Computed values

With DFT-r2SCAN, we obtain for CeMn₂Ga₂C in P4/mmm a formation energy per atom of -0.40 eV/atom.
Calculations on NiFe2SbO6 in P1 with r²SCAN+U yield a crystallographic density Dx of 6.01 g/cm³ and a decomposition energy ΔEd (compound minus competing phases) of 39 meV/atom.